Simulation summary

1. Ge(SiH3)3-SiH3 + ClO⁻ reaction in aqueous solution (Ge–Si bond oxidation, SiGe cluster model), 3 further explicit waters, etchant at 1 mol/L, multistep oxidation: ωB97M-V/C-PCM//B3LYP-D4 (remark: this method missed its lab check) Gibbs energy of the reactant complex relative to the separated reactants (25 °C) 38.2 kJ/mol, Gibbs energy of the first transition state relative to the separated reactants (Si-O forms, 25 °C) 44.7 kJ/mol, Gibbs energy of the intermediate relative to the separated reactants (with the bond whole, 25 °C) 37.9 kJ/mol, Gibbs energy of the second transition state relative to the separated reactants (Ge-O forms, Ge-Si breaks and O-Cl breaks, 25 °C) 50.1 kJ/mol, Gibbs energy of the product complex relative to the separated reactants (25 °C) -358.6 kJ/mol
2. a regular Hf-O bond near the interface of monoclinic HfO2(001) on amorphous SiO2, 0.1 Å into the monoclinic HfO2 from interface 2, total charge 0, reaction: among the atoms of Hf-O + H2, a step that breaks Si-O and H-H and forms Si-H, Si-O and O-H: HSE06 (remark: one path at one site in one model; not checked against measurements) energy of the initial state relative to the neutral site alone and H2 in the gas 0.05 eV, energy of the final state relative to the neutral site alone and H2 in the gas 1.33 eV
3. SiO2(101) (α-cristobalite, 4.9 single silanols/nm²), band of the O-H stretch of OH bonded to Si (one mode per cell) at the reacting site before the step O-MoOCl3* + NH3 → O-MoOCl2(NH2)* + HCl (earlier: MoOCl4 binds at O-H and loses Cl as HCl), 1.6 nm² cell: GGA-PBEsol (remark: such values missed their lab check in r2SCAN+rVV10) harmonic wavenumber 3702 cm-1
4. monolayer of MoS2, then modified (added Cl: 8.6 per nm²), recoil ejection of MoCl5 from the surface, kick along the outward normal to the group MoCl5 as a whole, which has 1 Mo-S bond to the surface and whose Mo lies 1.66 Å below the highest atom, 1.40 nm² cell at 0 K: r²SCAN (remark: not checked against measurements) frozen-atom removal energy (to take neutral MoCl5 far away with every atom frozen) 1.79 eV
5. a-In–Ga–Zn–O with cation ratio In:Ga:Zn = 2:1:2, O atom (bonded to 3 In and 1 Ga; 3.28 Å from the defect) at an O vacancy holding one H (charge +1; as H on metal; the missing O was bonded to 3 In and 1 Zn; nearest metals In at 1.8 Å, Zn at 2.0 Å, In at 2.2 Å, Ga at 3.5 Å and Zn at 3.7 Å): r²SCAN (remark: not checked against measurements; a learned potential made the glass; includes a lasting rearrangement of the glass; without the cell's charged background, about 0.2 eV higher per unit of positive charge; with the core hole its sign may differ) initial-state O 1s binding-energy shift (relative to its element's mean in the defect-free film) 0.35 eV, initial-state O 1s binding-energy shift (relative to the same atom without the defect) 0.21 eV
6. SiH2I–I bond-breaking step SiH2I2* → SiH2I* + I* on Si-terminated t-MoSi2(112) with 9.7 CO nm⁻² preadsorbed, 1.24 nm² cell: rev-vdW-DF2 (remark: this method missed its lab check on clean surfaces' barriers; the layer has a lower arrangement that the search missed; the barrier may be too high, as the path starts above the reactants' lowest state; the surface itself rearranges; counts from the reactant's rearranged layer; the top may be too high, as its layer is in a higher form than the reactant's; may include a further rebuilding of the surface; it binds differently on the clean surface) energy of the transition state less that on the clean surface, both relative to the gas 1.87 eV
7. titanium(III) nitride (TiN) [No. 225], (112) face, unreconstructed, vicinal to Ti-ended (111), second lowest-energy edge termination in PBEsol at midway chemical potentials, whose least coordinated atom is Ti with 3 neighbours, with 0.33 more N atoms per period than the crystal and its terraces would have: RPBE on rescaled PBEsol geometries (remark: not checked against measurements) work function 3.75 eV; vs experimental value: TiN (Fm-3m): work function 4.5 eV (approximate value)
8. an extra Sb atom in amorphous W2C, relaxed from the largest voids, mean over sites: RPBE on r2SCAN geometries (remark: not checked against measurements; a learned potential made the glass; an estimate, as the glass settled further at some sites) solution energy (against bulk Sb) 2.65 eV
9. aluminium nitride (AlN), (S_N + V_N) complex, in its lowest form at each charge: DD-r2SCAN (remark: not checked against measurements) transition level above valence band (+1/0) 4.74 eV, pressure coefficient of the transition level's height above the valence band (+1/0) 8 meV/GPa, pressure coefficient of the transition level's depth below the conduction band (+1/0) 36 meV/GPa
10. a-In–Ga–Zn–O with cation ratio In:Ga:Zn = 1:4:1, metal atom (of those within 4 Å) whose 1s level changes most at an O vacancy (charge +2): r²SCAN (remark: such values missed their lab check; a learned potential made the glass; most sites include a lasting rearrangement of the glass) size of the quadrupole coupling C_Q of ⁶⁷Zn (mean over 8 sites where that is Zn) 34.4 MHz, size of the quadrupole coupling C_Q of ⁶⁷Zn (lowest of 8 sites where that is Zn) 10.9 MHz, size of the quadrupole coupling C_Q of ⁶⁷Zn (highest of 8 sites where that is Zn) 50.5 MHz, scatter (1σ) of the size of the quadrupole coupling C_Q of ⁶⁷Zn (over 8 sites where that is Zn) 14.4 MHz, size of the quadrupole coupling C_Q of ⁷¹Ga (mean over 21 sites where that is Ga) 24.7 MHz, size of the quadrupole coupling C_Q of ⁷¹Ga (lowest of 21 sites where that is Ga) 5.3 MHz
11. amorphous In-Ga oxide (In:Ga = 1:1), H atom (neighbours In at 1.79 Å (which has 4 O), In at 2.01 Å (4 O); nearest O at 2.52 and 2.67 Å) at an O vacancy holding two H (charge +2; as one H on metal and a hydroxyl; the missing O was bonded to 3 In and 1 Ga; nearest metals In at 2.0 Å, In at 2.2 Å, Ga at 2.4 Å, In at 2.8 Å and In at 3.8 Å): r²SCAN (remark: such values missed their lab check, which had only other elements; a learned potential made the glass) quadrupole coupling C_Q of ²H 0.067 MHz, field-gradient asymmetry η 0.14
12. amorphous ternary oxide containing gallium and zinc in a mole ratio of 1 to 5, Zn atom (neighbours O at 1.80, 1.84 and 2.06 Å; nearest metal Ga at 2.75 Å; 2.06 Å from the defect) at an O vacancy (charge +2; the missing O was bonded to 1 Ga and 3 Zn; nearest metals Ga at 2.0 Å, Zn at 2.1 Å, Zn at 2.6 Å, Zn at 2.7 Å and Ga at 3.2 Å): r²SCAN (remark: not checked against measurements; a learned potential made the glass; without the cell's charged background, about 0.2 eV higher per unit of positive charge; with the core hole its sign may differ) initial-state Zn 1s binding-energy shift (relative to its element's mean in the defect-free film) 1.68 eV, initial-state Zn 1s binding-energy shift (relative to the same atom without the defect) 1.28 eV
13. protolytic elimination of HCl from SiCl(CH3)3 + PH3 to form CH3Si(CH3)2PH2 in the gas phase: transition-state theory with Eckart tunneling on CCSD(T)//ωB97X-D3(BJ) (remark: the same calculation in ωB97M-V missed its lab check on rates) log10 of the rate constant in cm³ molecule⁻¹ s⁻¹ (100 °C, high-pressure limit) -36.1, log10 of the rate constant in cm³ molecule⁻¹ s⁻¹ (200 °C, high-pressure limit) -31.2, log10 of the rate constant in cm³ molecule⁻¹ s⁻¹ (300 °C, high-pressure limit) -28.0, log10 of the rate constant in cm³ molecule⁻¹ s⁻¹ (400 °C, high-pressure limit) -25.7
14. a-TiSi2O6, reaction Si-O + H2O → Si-OH + H-O of one molecule with one Si-O bond, at one 1.61 Å bond picked as typical, with the attacked Si bonded to 4 O, and the leaving O to 1 Si and 1 Ti at an angle of 139° to the bond: r2SCAN on r2SCAN+rVV10 geometries (remark: not checked against measurements; a learned potential made the glass; other bonds change too; the search is unsure in glasses with a metal; counted from a lower form of the glass) energy of the molecule beside the bond before it reacts (relative to the free gas and the empty glass) -0.36 eV
15. the reaction CH3OH* → CH2OH* + H* on Ru(0001) precovered with 1.3 cod per nm², 1.59 nm² cell, cod: 1,5-cyclooctadiene: rev-vdW-DF2 (remark: this method missed its lab check on clean surfaces' barriers; the clean surface's cell may differ in width) energy of the transition state less that on the clean surface, both relative to the gas 0.25 eV
16. zinc-blende GaP [F-43m], Si on Ga's site next to interstitial H, charge +1, spin 1/2, about C3v symmetry, nucleus: Ga with 4 P at 2.35 to 2.36 Å, 5.68 Å from the atom with the most spin, mean of 3 alike: r2SCAN on HSE06 geometries (remark: this charge is never the stable one) net spin on the atom (in its Voronoi cell) 0.008 electrons
17. (Sr, Nb) co-doped monoclinic HfO2 (P21/c) with 3.12% Sr and 6.25% Nb on the cation sites, stress-free, one quasi-random Hf29Nb2SrO64 cell: LDA (remark: not checked against measurements) shortest edge of the pseudocubic cell 5.056 Å, middle edge of the pseudocubic cell 5.151 Å, longest edge of the pseudocubic cell 5.215 Å
18. hydroxylated cubic bixbyite In2O3(111) (3.4 bridging OH/nm²), surface In atom (bonded to 5 O, and to O of the adsorbate; 1.3 Å below the adsorbate-free surface's top heavy atom; one of 3 alike) beside the adsorbed product of the step OH* + H2O2 → OOH* + H2O, coverage 0.56 per nm²: PBEsol ΔSCF on r2SCAN+rVV10 geometries (remark: the product may have lower forms) core-level In 3d5/2 binding-energy shift (relative to the substrate's own line) 0.40 eV
19. an extra Rh atom in phosphosilicate glass with one P to eight Si, charge +3, mean over cells' lowest sites: r²SCAN (remark: this method missed its lab check; the glass is a bond-switching model) distance from Rh to its nearest atom 1.85 Å
20. BN [F-43m], C on B's site next to O on N's site, charge -1, spin 1/2, about Cs symmetry, nucleus: B with 4 N at 1.52 to 1.59 Å, 2.11 Å from the atom with the most spin, mean of 2 alike: HSE06 (remark: in a test radical the isotropic part was over 25% off the all-electron value) principal ¹¹B hyperfine value (smallest in size) 8.99 MHz, principal ¹¹B hyperfine value (middle in size) 10.7 MHz, principal ¹¹B hyperfine value (largest in size) 13.0 MHz, core-polarization part of the isotropic ¹¹B hyperfine coupling 0.31 MHz
21. amorphous In-Ga-Zn oxide (In:Ga:Zn = 5:1:6), In atom (neighbours O at 2.08, 2.08, 2.09 and 2.41 Å; H at 1.71 Å; nearest metal Zn at 2.84 Å; 1.71 Å from the defect) at an O vacancy with one H 3.3 Å away (charge -1; as H on metal; the missing O was bonded to 2 In and 2 Zn; the metals nearest to the vacant site are In at 1.6 Å, Zn at 1.8 Å, Zn at 2.0 Å, Zn at 2.3 Å and Zn at 3.6 Å): r2SCAN ΔSCF (remark: not checked against measurements; a learned potential made the glass; it may ionize in a larger cell; metals trap two of the electrons, and in HSE06 such forms are almost never as stable as charge +1; without the cell's charged background, about 0.2 eV higher per unit of positive charge) core-level In 3d binding-energy shift (relative to its element's mean in the defect-free film) -0.48 eV
22. second intermediate in the aqueous cleavage of the Hf-O bond of Hf(OSiH3)2(OH)-OSiH3 (a cluster model of a silicate of Hf) by H2O2 (keeping its O-O bond), 3 further explicit waters, etchant at 1 mol/L, a path on which the metal first binds the new group; at this point: with the bond whole and a new group other than water on the metal: B3LYP-D4/C-PCM Hf-O distance (bond to the leaving group) 2.324 Å
23. underdense amorphous InGaZnO4 of density 4.75 g/cm³, In atom (neighbours O at 2.15, 2.17, 2.20, 2.21, 2.35 and 2.55 Å; H at 2.33 Å; nearest metal Ga at 3.07 Å; 2.15 Å from the defect) at an O vacancy holding one H (charge 0; as H on metal; the missing O was bonded to 1 In and 3 Zn; nearest metals Zn at 1.8 Å, Zn at 1.9 Å, In at 2.1 Å, Zn at 2.3 Å and Zn at 3.4 Å): LAK on r2SCAN geometries (remark: a learned potential made the glass; this form is never the stable one in HSE06) net s spin on the atom (in its PAW sphere) 0.003 electrons, net p spin on the atom (in its PAW sphere) 0.001 electrons, net d spin on the atom (in its PAW sphere) 0.001 electrons
24. pristine Mo(110), C atom (bonded to H and 2 C, and to 2 Mo of the surface; C-C 1.52 Å, C-surface Mo 2.36 to 2.41 Å) of intact adsorbed CoCp2, coverage 0.89 per nm²: r2SCAN on r2SCAN+rVV10 geometries (remark: partly dissociated, with a bond stretched by over 18%) Bader charge of C (ground state) -0.44 e, Bader charge of C (with the core hole, counting its charge) -1.18 e, adsorbate's gain of Bader electrons with the core hole (which overstates the charge transfer) 0.82
25. monoclinic zirconium(IV) oxide, (Si_Zr + Ti_Zr) complex, in its lowest form at each charge: DD-r2SCAN (remark: not checked against measurements) relaxation volume (charge -1, Fermi level at the valence band top) 1.5 Å³, relaxation volume (charge -1, Fermi level at the conduction band bottom) 1.2 Å³
26. monoclinic gallium sesquioxide, Pd_Ga, octahedral Ga site, charge +1, no free-carrier scattering, 1e20 defects/cm³, averaged over directions: HSE06 (partly with r2SCAN force constants) + T-matrix and Boltzmann transport (remark: the same calculation in r2SCAN missed its lab check on dopants that give free carriers) lattice thermal conductivity at 300 K (with only the defect's mass change) 15.8 W/(m K)
27. Si(NH2)3-NH2 + HF reaction in water (Si–N bond breaking, silicon nitride cluster model), 2 further explicit waters, etchant at 1 mol/L, associative path: LC-ωPBE-D3(BJ)/SMD//B3LYP-D4 (remark: this method missed its lab check) Gibbs energy of the reactant complex relative to the separated reactants (25 °C) -7.4 kJ/mol, Gibbs energy of the first transition state relative to the separated reactants (Si-F forms, 25 °C) 4.3 kJ/mol, Gibbs energy of the first intermediate relative to the separated reactants (adduct, 25 °C) -45.8 kJ/mol, Gibbs energy of the second intermediate relative to the separated reactants (adduct, 25 °C) -45.5 kJ/mol, Gibbs energy of the second transition state relative to the separated reactants (Si-N breaks, 25 °C) -25.2 kJ/mol, Gibbs energy of the product complex relative to the separated reactants (25 °C) -92.9 kJ/mol
28. a-In–Ga–Zn–O with cation ratio In:Ga:Zn = 1:3:2, O atom (bonded to 1 In and 2 Ga; 3.63 Å from the defect) at an O vacancy (charge +2; the missing O was bonded to 1 In, 2 Ga and 1 Zn; nearest metals In at 2.0 Å, Ga at 2.3 Å, Zn at 2.4 Å, Ga at 2.4 Å and In at 2.7 Å): LAK on r2SCAN geometries (remark: such values missed their lab check; a learned potential made the glass; includes a lasting rearrangement of the glass) quadrupole coupling C_Q of ¹⁷O 3.88 MHz
29. model 2 of an amorphous SiO2 film on amorphous InGaZnO4, O vacancy with added 2 F (charge 0; at the interface; nearest its centre are F at 1.0 Å, F at 1.6 Å and Si at 1.8 Å) in a stack: PBEsol on HSE06 geometries (remark: atoms' shifts narrowly missed their lab check; one small model of the interface) initial-state O 1s binding-energy shift caused by the defect (one atom 3.1 Å from the defect's centre) 0.06 eV, initial-state Zn 2p binding-energy shift caused by the defect (one atom 3.1 Å from the defect's centre) 0.04 eV, initial-state O 1s binding-energy shift caused by the defect (mean over 2 atoms 3.2 Å from the defect's centre) -0.06 eV, initial-state O 1s binding-energy shift caused by the defect (mean over 2 atoms 3.4 Å from the defect's centre) -0.06 eV, initial-state O 1s binding-energy shift caused by the defect (one atom 3.9 Å from the defect's centre) 0.10 eV, initial-state Si 2p binding-energy shift caused by the defect (one atom 3.9 Å from the defect's centre) -0.03 eV
30. perovskite CaTiO3 with 2 Na for Ca and 2 Ta for Ti in 8 formula units, one quasi-random cell, stress-free, space group P1, pseudocubic axes a ≤ b ≤ c: r2SCAN+rVV10 (remark: this method missed its lab check; the perovskite cell's tilts and polarity may come from its cation order; the cell is polar, so this may be a frozen ferroelectric's response; its force constants are noisier than usual) soft-mode frequency along a 61 cm-1, soft-mode frequency along b 61 cm-1, soft-mode frequency along c 241 cm-1, soft-mode share of the ionic permittivity along a 0.22, soft-mode share of the ionic permittivity along b 0.70, soft-mode share of the ionic permittivity along c 0.20
31. polar orthorhombic (Pca21) HfO2 with La on 6.25% of the cation sites and Ta on 6.25% of the cation sites, (001) film at +2% biaxial strain, one quasi-random Hf28La2Ta2O64 cell, lowest unconstrained path found for polarization reversal in 32 formula units: HSE06 on r2SCAN+rVV10 geometries (remark: not checked against measurements; the path passes a structure below both polar states) switching barrier 0.4 meV per formula unit
32. tetragonal P42/nmc phase of ZrO2 with Sr on 3.12% of the cation sublattice, 1.56% of O sites vacant for charge compensation and a further 3.12% vacant without compensation, stress-free, one quasi-random Zr31SrO61 cell: r²SCAN (remark: not checked against measurements; the tetragonal cell is distorted, and is tetragonal only on average; the atoms moved further after the cell was relaxed, which leaves some stress) mean optical permittivity 5.40